First-principles data

[r2SCAN meta-GGA] Au3Al2 in Pnma, no. 62: net spin moment = 0.00 μB per atom
[r2SCAN meta-GGA] NaBaSn in Imm2, no. 44: net spin moment = 0.00 μB per atom
[r2SCAN+rVV10] Nb2Fe3Co in P63/mmc (remark: the magnetic order is undecided): net spin moment = 1.45 μB per atom
[r2SCAN+rVV10] Bi24RuTe23Se24 in Cm (remark: the magnetic order is undecided): net spin moment = 0.01 μB per atom
[r2SCAN meta-GGA] V4Mo3Al in Im-3m, no. 229: net spin moment = 0.00 μB per atom
[r2SCAN meta-GGA] Bi2SnSe4 in R-3m, no. 166: net spin moment = 0.00 μB per atom
[r2SCAN meta-GGA] SmZrF7 in P21 (remark: 4f moments left out): net spin moment = 0.00 μB per atom
[r2SCAN+rVV10] rock salt GdN: net spin moment = 3.50 μB per atom [lab value: saturation moment per atom = 3.3 μB (0 K)]
[r2SCAN meta-GGA] Zn2SiO4-II: net spin moment = 0.00 μB per atom
[r2SCAN meta-GGA] GaZr3N2 in P6_3/mmc, no. 194: net spin moment = 0.00 μB per atom
[r2SCAN meta-GGA] double perovskite Ba2MgUO6: net spin moment = 0.00 μB per atom
[r2SCAN meta-GGA] Hf5Ge3 in P6_3/mcm, no. 193: net spin moment = 0.00 μB per atom
[r2SCAN+rVV10] SrBeSbH in P4/nmm, no. 129: net spin moment = 0.00 μB per atom
[r2SCAN meta-GGA] Ba24Pt3Ti20GeO72 in P3m1, no. 156: net spin moment = 0.00 μB per atom
[r2SCAN meta-GGA] PaTiTc2 in Fm-3m, no. 225: net spin moment = 0.00 μB per atom
[r2SCAN meta-GGA] Nb3C2 in Fddd, no. 70: net spin moment = 0.00 μB per atom
[r2SCANh] BiInO3 in Pna21: net spin moment = 0.00 μB per atom
[r2SCAN+U] Sr2MoO4 in Cmce, no. 64: net spin moment = 0.00 μB per atom
[r2SCAN meta-GGA] Fe13Sn3 in Pm-3m: net spin moment = 2.13 μB per atom
[r2SCANh] Ag8FeSb7S8 in Cm, no. 8: net spin moment = 0.12 μB per atom
[r2SCAN meta-GGA] Co5Al in P-62m: net spin moment = 1.41 μB per atom
[r2SCAN+rVV10] Al7BN8 in Cm, no. 8: net spin moment = 0.00 μB per atom
[r2SCAN meta-GGA] Pd72Si23As in P1, no. 1: net spin moment = 0.00 μB per atom
[r2SCAN+rVV10] In3Se2S2 in R-3m: net spin moment = 0.00 μB per atom